DFT results

According to HSE06 hybrid DFT, Tc₃Sr₂BaO₉ (Imma, No. 74) has a calculated smallest valence-to-conduction band separation at the same k-point of 2.77 eV, a density of 6.63 g/cm3 and a formation energy with respect to competing phases of 6 meV/atom.